Simulation summary

compound, space group, case, method, result
TaAs2, -, "(101) film, about 10 Å thick", PBEsol, N(E) within ~0.2 eV of E_F 0.479 states/eV per atom
CuGa2LaMg, I-4m2, -, PET-OMAD-S (machine-learned potential), elastic stiffness coefficient c11 73.97 GPa; elastic stiffness coefficient c12 75.11 GPa; elastic stiffness coefficient c13 55.72 GPa; elastic stiffness coefficient c33 100.8 GPa; elastic stiffness coefficient c44 42.44 GPa
AgAuBiSe3, P21/m, "(010) surface plane, 8.2 Å thick", HSE06, conduction band minimum below the vacuum level 4.1 eV
O7V2Y2, Fd-3m, "scandium substitutional on vanadium, substituted fraction x = 1/8", PBEsol, N(E) within ~0.4 eV of E_F 0.377 states/eV per atom; spin polarisation in the vicinity of the Fermi level 94.56 %; total spin moment per cell 6 μ_B; largest on-site spin moment 0.892 μ_B
CoH6Rb3, Fm-3m, "(110) surface plane, 11.9 Å thick", LDA, conduction band minimum below the vacuum level 1.8 eV
MnSn, P6/mmm, -, HSE06, N(E) within ~0.2 eV of E_F 0.378 states/eV per atom; spin polarisation in the vicinity of the Fermi level -17.14 %; largest on-site spin moment 3.868 μ_B
Al5As2Sb3, Cm, "(010) surface, 6.3 Å film", HSE06, avg. NN distance r_NN 2.529 Å; height difference between the highest and lowest nuclei in the film 4.870 Å; min. internuclear distance 2.426 Å
Hf5C3Sn2, P-1, "neutral C vacancy (site 1 of 2), 30-atom cell", WC, N(E) within ~0.4 eV of E_F 0.360 states/eV per atom